Calculated properties

* cubic Sr2ZnTeO6 (Fm-3m, #225): MACE-MPA-0 (machine-learned potential) incompressibility 120 GPa